DFT results

Crystal & Symmetry & Method & Heat of formation [eV per atom] \\
\hline
CsRb$_{4}$ICl$_{4}$ & #44 & r²SCAN+D3(BJ)-ATM & -2.19 \\
HfZr$_{2}$S$_{6}$ & #12 & rVV10 & -1.70 \\
AuNO$_{2}$F$_{6}$ & #10 & HSE06+D3(BJ) & -0.72 \\
OsPdBi & #216 & PBEsol & 0.83 \\
HfTiMoCu & #99 & RPA@r²SCAN & -0.08 \\
Ag2CdVTe4 & I-42m & TM & -0.03 \\
InGa$_{2}$AlSb$_{4}$ & #121 & HSE06 & -0.24 \\
Sr2CuIrIn4 & Amm2 & PET-OMat-S (machine-learned potential) & -0.36 \\